At the r2SCANh level, Ni3MnO4 [I4/mmm] shows a ΔHf of -1.60 eV per atom.